## Cd3PbS4 (space group Pm-3m, No. 221)
rev-vdW-DF2 results
average DOS within approximately ±0.4 eV of the Fermi level: 0.130 states/eV per atom
highest zone-center phonon frequency of the computed cell: 224.0 cm-1
ΔH_mix relative to PbS (Fm-3m) and CdS (Fm-3m): 49.48 meV atom⁻¹

## Nb13Rh3 (space group Amm2, No. 38), Va_{Nb}^0 (site 5 of 7), 32-atom cell
PBEsol results
average DOS within approximately ±0.4 eV of the Fermi level: 0.895 states/eV per atom